DFT results

Crystal  Space group  Case  Method  Bulk modulus [GPa]
Sc4TiN5  No. 139  -  DFT (r2SCAN)  226
filled β-Mn-type Mo3Re2C  -  -  DFT (r2SCAN)  327
Ge3Sb4O12  I-43d  -  DFT (r2SCAN)  36
ErAgTe2  No. 156  -  r2SCAN+rVV10  51
CdSnSe  Cmme  -  r2SCAN+rVV10  44
Ba8Gd4Cu12O27  No. 12  -  r2SCAN+U  112
CaSc2S4  No. 62  -  r2SCAN+rVV10  79
K2DyCl5  No. 62  -  r2SCAN+rVV10  26
PbSc2Te4  No. 12  -  r2SCAN+rVV10  39
Sc2OsAl  No. 123  -  DFT (r2SCAN)  118
Y3WO7  No. 63  -  r2SCAN+U  163
GaGeSb  No. 164  -  r2SCAN+rVV10  58
Ti4Rh3  I4/mmm  -  DFT (r2SCAN)  187
Ta2Se  No. 12  -  DFT (r2SCAN)  143
La4Pt3Zn  No. 25  -  DFT (r2SCAN)  74
HfTaN  No. 129  -  DFT (PBEsol)  239
LaIrIn2  Pbcm  -  DFT (r2SCAN)  89
V3S  No. 133  -  DFT (r2SCAN)  215
CaY3Pt2  No. 26  -  r2SCAN+rVV10  69
Ca2Sn3O8  No. 12  non-spin-polarized  r2SCAN+rVV10  125
LaCdAl  No. 12  -  DFT (r2SCAN)  58
Pu4C2Cl5  No. 71  -  DFT (r2SCAN)  41
SrVO2(PO4)  No. 14  -  DFT (r2SCAN)  84
Cd2SeS  Pna21  -  r2SCAN+rVV10  58